Calculated properties

Crystal & System & Functional & Remark & IR intensity per cell with the field normal to the surface [km/mol] \\
\hline
Si(100)-(2×1), with one H on each dimer atom & band of the Si-Si stretch of Si bonded to C, two Cl and Si (mixed with the symmetric Si-Cl stretch of Cl bonded to Si; motion of the slab's own bonds; one mode per cell) at the reacting site after the step Si-H* + Si(nPr)Cl3 → Si-Si(nPr)Cl2* + HCl, 1.2 nm² cell & rev-vdW-DF2 & not checked against measurements; the product may have lower forms & 0.6 \\
α-cristobalite SiO2(101) with 4.9 NH2 per nm² & band of the free N-H stretch of weakly hydrogen-bonded NH2 bonded to Hf and Si (one mode per cell) at the reacting site after the step N-H* + HfCl4 → N-HfCl3* + HCl, 1.6 nm² cell & rev-vdW-DF2 & not checked against measurements; one of several forms of this termination; the product may have lower forms & 9.2 \\
Ge(100)-(2×1), with one OH and one H on each dimer, and every OH on the same side of the row & band of the bend of GeH bonded to three Ge (the higher in wavenumber of 2 such; one mode per cell) at the reacting site after the step O-H* + Hf(NMe2)4 → O-Hf(NMe2)3* + HNMe2, 1.3 nm² cell & r2SCAN+rVV10 & not checked against measurements; the product may have lower forms & 0.8 \\
bare Al(111) & band of the bend of CH bonded to two C and Ru (mixed with the bend of CH bonded to two C; the 2nd highest in wavenumber of 6 such; one mode per cell) at the reacting site after the step RuCp2 → Ru(C5H5)* + C5H5*, 1.1 nm² cell & rev-vdW-DF2 & not checked against measurements; the product may have lower forms & 0.0 \\
Ir(111) with no preadsorbed species & band of the antisymmetric Ru-C stretch of CH bonded to two C and Ru (the lower in wavenumber of 2 such; one mode per cell) at the reacting site after the step Ru(EtCp)2 → C14H17Ru* + H* (Ru(EtCp)2 dissociates at a C-H bond of an ethyl's CH3), supercell cross-section 1.0 nm² & DFT (PBEsol) & not checked against measurements; the product may have lower forms & 0.1 \\
hydroxylated (-111) surface of monoclinic HfO2 with 2.3 terminal OH/nm² and 2.3 bridging OH/nm² & band of the Hf-O stretch of OH bonded to two Hf (mixed with the bend of OH bonded to two Hf; antisymmetric Hf-O stretch of O bonded to four Hf; the lower in wavenumber of 2 such; one mode per cell) at the reacting site before the step O-H* + O-Hf(OH)3* → (O)2Hf(OH)2* + H2O (earlier: HfCl4 binds at O-H and loses Cl as HCl, then H2O replaces the grafted group's Cl with OH, releasing HCl (three times)), supercell cross-section 1.3 nm² & rev-vdW-DF2 & not checked against measurements; less sure, as it couples to atoms that were held & 1.4 \\
amorphous InGaZnO4 surface carrying 6.9 × 10¹⁴ OH/cm² & band of the twist of SiH2 bonded to two O (one mode per cell) at the reacting site after the step O-SiH2(NHtBu)* + H2O → O-SiH2(OH)* + tBuNH2 (earlier: SiH2(NHtBu)2 binds at O-H and loses NHtBu as tBuNH2), supercell cross-section 1.2 nm² & DFT (PBEsol) & not checked against measurements; one small patch, and a learned potential made the glass; the product may have lower forms & 0.2 \\
β-Si3N4(0001) with 6.0 NH2 and 6.0 NH per nm² & band of the antisymmetric C-H stretch of CH3 bonded to C (4 modes per cell) at the reacting site after the step Ru(dmbd)(CO)3 → Ru(dmbd)(CO)2* + CO (dmbd = 2,3-dimethylbutadiene), 1.5 nm² cell & r2SCAN+rVV10 & not checked against measurements; the product may have lower forms & 13 \\